The band of the rock of CH3 bonded to C (mixed with the C-C stretch of CH2 bonded to C and Si; wag of CH2 bonded to C and Si; the highest in wavenumber of 3 such; one mode per cell) at the reacting site after the step Si-H* + Si(nPr)Cl3 → Si-Si(nPr)Cl2* + HCl on H/Si(100)-(2×1) at 1 ML coverage (one H on each dimerized Si) (1.2 nm² per periodic cell) was studied in rev-vdW-DF2 (remark: the product may have lower forms), where its harmonic wavenumber equals 1050 cm-1. Within PBEsol, the band of the torsion of OH bonded to Hf (mixed with the bend of OH bonded to two Hf; the higher in wavenumber of 2 such; one mode per cell) on amorphous HfO2 with 6.7 OH per nm² (1.2 nm² cell) (remark: such values missed their lab check in r2SCAN+rVV10; one small patch, and a learned potential made the glass) is found to have a harmonic wavenumber of 701 cm-1. Within rev-vdW-DF2, the band of the C-O stretch of CO bonded to Mo (the higher in wavenumber of 2 such; one mode per cell) at the reacting site after the step Mo(CO)6 → Mo(CO)5* + CO on NH2/NH-terminated β-Si3N4(0001) (6.0 NH2 nm⁻², 6.0 NH nm⁻²) (1.5 nm² per periodic cell) (remark: such values missed their lab check in r2SCAN+rVV10; the product may have lower forms) is found to have a harmonic wavenumber of 2063 cm-1. P on Si's site next to interstitial H in 4H-SiC (P63mc) (4H polytype, charge 0, Cs symmetry, local vibrational mode: the 2nd highest of 5) was studied in r2SCAN, where its harmonic wavenumber equals 1496 cm-1 and its harmonic wavenumber (D in place of the defect's H) equals 1096 cm-1. Within PBEsol, the band of the rock of CH3 bonded to Si (the highest in wavenumber of 3 such; 2 modes per cell) at the reacting site before the step O-H* + O-SiMe2(NMe2)* → (O)2SiMe2* + HNMe2 (earlier: SiMe2(NMe2)2 binds at O-H and loses NMe2 as HNMe2) on amorphous SiO2 surface model (OH coverage = 4.1 nm⁻²) (1.5 nm² per periodic cell) (remark: such values missed their lab check in r2SCAN+rVV10; one small patch, and a learned potential made the glass) is found to have a harmonic wavenumber (intensity-weighted mean) of 813 cm-1. The band of the skeletal bend at C bonded to three C (2 modes per cell) at the reacting site after the step O-H* + Hf(MeCp)2Me(OMe) → O-Hf(MeCp)2(OMe)* + CH4 on hydroxylated α-Al2O3(0001), with 15.3 bridging OH per nm² (1.4 nm² cell) was studied in rev-vdW-DF2 (remark: such values missed their lab check in r2SCAN+rVV10; the product may have lower forms), where its harmonic wavenumber (intensity-weighted mean) equals 637 cm-1. A vacancy–C defect pair (V_O–C_O) in monoclinic gallium sesquioxide (charge +2, at a 3-fold site of O and a 4-fold site of O, C1 symmetry, local vibrational mode: the only one) was studied in PBEsol at r2SCAN's lattice (remark: its lab check passed, but had no case like this; the structure may be metastable in r2SCAN; may lie within the host's longitudinal optical band), where its harmonic wavenumber equals 802 cm-1. Within rev-vdW-DF2, the band of the Ga-H stretch of GaH bonded to three N (9 modes per cell) on GaN(0001), with H on three in four of the top Ga atoms (1.0 nm² per periodic cell) (remark: the slab has an unscreened polarization field) is found to have a harmonic wavenumber (intensity-weighted mean) of 1949 cm-1. Within RPBE at r2SCAN's lattice, C on the O site (C_O) in ordered Hf0.5Zr0.5O2 (#7) (polar orthorhombic phase, Hf and Zr in alternate (001) planes, charge -2, at a 4-fold site of O, C1 symmetry, local vibrational mode: the only one) (remark: its lab check passed, but had no case like this) is found to have a harmonic wavenumber of 842 cm-1. The band of the Ge-Cl stretch of Cl bonded to Ge (mixed with the motion of the slab's own bonds; 8 modes per cell) on Cl/Ge(100)-(2×1) at 1 ML coverage (one Cl on each dimerized Ge) (1.3 nm² per periodic cell) was studied in r2SCAN+rVV10, where its harmonic wavenumber (intensity-weighted mean) equals 417 cm-1. Within rev-vdW-DF2, the band of the Al-N stretch of NH2 bonded to Al (mixed with the motion of the slab's own bonds; 2 modes per cell) at the reacting site before the step N-H* + SiMe3(NMe2) → N-SiMe3* + HNMe2 on AlN(10-10) with 1 ML NH2 atop surface Al and 1 ML H atop surface N (one per site) (0.9 nm² per periodic cell) is found to have a harmonic wavenumber (intensity-weighted mean) of 707 cm-1. gaseous RhOF (name: fluorooxorhodium) was studied in ωB97X-D3(BJ), where its harmonic wavenumber (mode 1 of 4 in ascending order) equals 134 cm-1, its harmonic wavenumber (mode 2 of 4 in ascending order) equals 137 cm-1, its harmonic wavenumber (mode 3 of 4 in ascending order) equals 600 cm-1 and its harmonic wavenumber (mode 4 of 4 in ascending order) equals 958 cm-1.